r²SCAN gives tetragonal CoPdTiZr (space group P4mm) an average DOS within approximately ±0.4 eV of the Fermi level of 0.832 states/eV per atom. GGA-PBEsol predicts that triclinic AlInSSe₃Zn (space group P1) has an average volume per atom of 24 Å^3/atom. r²SCAN gives tetragonal Al₃AsP₂ (space group I4̄m2) (+1.5% biaxial strain parallel to (001), zero out-of-plane strain) a lowest zone-centre optic mode frequency (negative when imaginary) of 120.4 1/cm. GGA-PBEsol predicts that IrRh2Pt (space group I-4m2) has an elastic Debye temperature θ_D of 428.4 K. LDA predicts that monoclinic AgBi₃O₆ (space group P2/m) (remark: doubtful: it includes the strain energy of another functional's geometry) has a formation energy from the elements of -1.2 eV atom⁻¹. HSE predicts that BaCu2HfS4 (space group I222) (-2.4% uniaxial strain along [100]) has a theoretical bandgap of 2.4 eV. GGA-PBEsol gives monoclinic As₂Nb (space group C2/m) a lowest zone-centre optic mode frequency (negative when imaginary) of 131.5 1/cm. r²SCAN gives hexagonal HfN (space group P6₃/mmc) an average DOS within approximately ±0.2 eV of the Fermi level of 0.251 states/eV per atom, an average electron speed at the Fermi level of 5.367 10⁵ m/s, a shear modulus (VRH average) of 175.4 GPa, a modulus of elasticity (Hill average) of 436.6 GPa, a second-order elastic constant C11 of 564.0 GPa and a second-order elastic constant C12 of 160.8 GPa. In the lab, HfN (rock salt, Fm-3m) shows a shear modulus of 174 GPa and a Young's modulus of 411 GPa. PET-OMAD-S+D3(BJ) (machine-learned potential) gives monoclinic Hf₂S₅SeTi (space group Cm) (uniaxial strain ∥ [100]: +3%) an average volume per atom of 20 Å^3/atom. r²SCAN predicts that tetragonal Al₃BN₂P₂ (space group P4̄m2) has a formation energy from the elements of -0.9 eV atom⁻¹. GGA-PBEsol gives rhombohedral O₃ReZn (space group R3̄) (remark: without LO-TO splitting) a maximum zone-center phonon frequency (no LO-TO splitting) of 753 1/cm. LAK gives tetragonal Au₃Hf₂Rh (space group P4mm) (uniaxial strain ∥ [110]: -0.5%) an average DOS within approximately ±0.2 eV of the Fermi level of 0.413 states/eV per atom.